Computed values

Within r2SCAN+rVV10, a sheet of Cu2SnCl6 [R-3] (1 layer) is found to have a conduction band minimum below the vacuum level of 4.96 eV.
Within revTPSS, the (100) surface of K2MgSnTe4 [I-42m] (17.1 Å film) is found to have a conduction band minimum below the vacuum level of 4.19 eV.